Computed values

| formula | symmetry | case | functional | remark | result |
|---|---|---|---|---|---|
| Ge7C | P-43m | -1.5% biaxial strain in the (001) plane | GFN1-xTB (tight binding) | - | density of states within about 0.2 eV of the Fermi energy 0.097 states/eV per atom; strain energy per atom 3.913 meV/atom; average in-plane normal stress (+ tensile, − compressive) -1.981 GPa |
| rocksalt SnAs | - | - | DFT-PBE | - | density of states within about 0.2 eV of the Fermi energy 0.336 states/eV per atom; mean Fermi velocity ⟨vF⟩ 14.27 10⁵ m/s; direction-averaged Drude plasma frequency 8.503 eV; direction-averaged ρλ 9.798 10⁻¹⁶ Ω m² |
| LuGe2 | Cmmm | - | DFT-PBEsol | - | density of states within about 0.2 eV of the Fermi energy 0.335 states/eV per atom |
| Sc2TiAlO6 | Fm-3m | - | DFT-PBEsol | doubtful | density of states within about 0.2 eV of the Fermi energy 0.428 states/eV per atom |
| PtGe | P63/mmc | - | DFT-PBEsol | - | density of states within about 0.2 eV of the Fermi energy 0.464 states/eV per atom; mean Fermi velocity ⟨vF⟩ 7.702 10⁵ m/s |
| CuS | P42/mmc | +0.8% uniaxial strain along [100] | DFT-PBEsol | - | density of states within about 0.2 eV of the Fermi energy 0.380 states/eV per atom; mean Fermi velocity ⟨vF⟩ 6.401 10⁵ m/s; strain energy per atom 0.016 meV/atom |
| FeCoGa2 | P4/mmm | -3.6% uniaxial strain along [110], other dimensions held | DFT-PBE | - | density of states within about 0.2 eV of the Fermi energy 0.703 states/eV per atom; mean Fermi velocity ⟨vF⟩ 2.766 10⁵ m/s; spin polarisation near the Fermi level -54.02 %; maximum local spin moment 0.529 μ_B |
| PbSi4C3Ge2 | R3m | - | rev-vdW-DF2 | - | density of states within about 0.2 eV of the Fermi energy 0.181 states/eV per atom |